Calculated properties

When gaseous La(NMe2)3 (name: tris(dimethylamido)lanthanum) is calculated with ωB97M-V//ωB97X-D3(BJ), the La 6s share of the extra electron's orbital in the relaxed anion is 43 %, the La 5d share of the extra electron's orbital in the relaxed anion is 18 %, the share of the extra electron's orbital in the relaxed anion that lies outside the free atoms' occupied shells is 34 % and the root-mean-square radius of the extra electron's orbital in the relaxed anion is 3.4 Å.

When an O atom (bonded to 2 In and 1 Zn at 1.91 to 2.12 Å) in amorphous In-Ga-Zn-O (In:Ga:Zn = 5:1:6) (defect-free, quenched sample 7) is calculated with HSE06 on r2SCAN geometries (remark: such values missed their lab check; a learned potential made the glass), the quadrupole coupling C_Q of ¹⁷O is 5.55 MHz.

We ran LC-ωPBE-D3(BJ)/SMD//B3LYP-D4 on Si–N bond cleavage in the silicon nitride cluster model Si(OH)2F-NHSiH3 by F⁻ with NH4⁺ in aqueous solution (3 further explicit waters, etchant at 1 mol/L, its parts already together, associative path) (remark: this method missed its lab check) and found that its Gibbs energy of the product complex relative to the separated reactants (25 °C) is -20.8 kJ/mol.

When a primary Si recoil in SiO2 (α-quartz structure, bonded to 4 O, 180-atom cell at 0 K, kicked about 3° off [11-20], 56° from pointing at a bonded neighbour, on a line that passes 0.3 Å from the Si atom 4.9 Å ahead, one trajectory after a recoil of 35.7 eV) is calculated with PBEsol on r2SCAN geometries (remark: not checked against measurements), the potential energy over the perfect crystal's (at the trajectory's highest frame) is 26.45 eV.

We ran optB88-vdW//rev-vdW-DF2 on N atom adsorbed on Mo(110) at a (CH3)3CN precoverage of 2.9 nm⁻² (1.75 nm² cell) (remark: the same calculation in rev-vdW-DF2 missed its lab check on clean surfaces) and found that its formation energy (against NH3(g) and H2(g)) is -1.10 eV.

We ran RPBE on substitutional W at the Σ5(210)[001] symmetric tilt grain boundary in fcc Cu (one W atom per 0.14 nm² of boundary, pulled along its normal at 0 K with the lateral lattice held, 30-site bicrystal 3.6 Å across at its narrowest with boundaries 12 Å apart, strain counted from the clean bicrystal's length, tension positive) and found that its normal stress (at 18% strain) is 16.0 GPa, its normal stress (at 21% strain) is 16.6 GPa and its normal stress (at 24% strain) is 16.6 GPa.

When an excess Re atom in non-crystalline W64B20N16 (relaxed from the largest voids, mean over sites) is calculated with r2SCAN (remark: not checked against measurements; a learned potential made the glass), the solution energy (against bulk Re) is 0.78 eV.

When Zn→Rh substitution (Zn in place of Rh) at the Σ3 (111)[1-10] symmetric tilt GB in CsCl-structure RhAl (one solute atom per 0.61 nm²) is calculated with r2SCAN (remark: not checked against measurements; the solute relaxes over 1 Å off that site), the segregation energy from a substitutional site in bulk RhAl (negative if bound) (most stable site) is -1.32 eV.

When the etch step (*Ge)GeH2Cl + HF(g) + H2O(g) → *GeH + GeH2ClF(g) + H2O(g) (HF breaking the last Ge-Ge back bond, with H2O as the proton's relay) on Ge(111), with one H on each top Ge atom (1.25 nm² cell) is calculated with transition-state theory on HSE06-D3(BJ)//r2SCAN+rVV10 (remark: r2SCAN+rVV10 missed its lab check on barriers; a barrierless path may exist), the log10 of the rate constant of crossing the barrier in s⁻¹ (from the adsorbed state, 25 °C) is -17.1, the log10 of the rate constant of crossing the barrier in s⁻¹ (from the adsorbed state, 250 °C) is -5.3 and the log10 of the rate constant of crossing the barrier in s⁻¹ (from the adsorbed state, 600 °C) is 1.0.

We ran PBEsol on the band of the Ga-O stretch of OH bonded to Ga (mixed with the rock of CH3 bonded to Ga; the higher in wavenumber of 2 such; one mode per cell) at the reacting site before the step O-GaMe2* + H2O → O-GaMe(OH)* + CH4 (earlier: GaMe3 binds at O-H and loses Me as CH4) on amorphous InGaZnO4 with 6.9 OH per nm² (1.2 nm² cell) (remark: not checked against measurements; one small patch, and a learned potential made the glass; noisy force constants) and found that its infrared intensity (per cell, field normal to the surface) is 15 km/mol.

When adsorbed Al(CH3)3 on iPr-dad-precovered (1.2 nm⁻²) Al/Ni-terminated NiAl(110) (1.64 nm² cell, iPr-dad: 1,4-diisopropyl-1,4-diazabutadiene) is calculated with rev-vdW-DF2 (remark: this method missed its lab check on clean surfaces; the clean surface's cell may differ in width), the change in adsorption energy from the clean surface (positive if weaker) is -0.11 eV.

We ran PBEsol on polar orthorhombic (Pca21) Hf0.25Zr0.75O2 with Si on 3.12% of the cation sites (stress-free, one quasi-random Zr24Hf7SiO64 cell, uniform polarization reversal with the polar and spacer layers swapping roles) (remark: the same calculation in r2SCAN+rVV10 missed its lab check; another path to the same state is lower; real films switch at far lower fields) and found that its intrinsic coercive field from the path's steepest slope (forward) is 13.5 MV/cm and its intrinsic coercive field from the path's steepest slope (backward) is 13.4 MV/cm.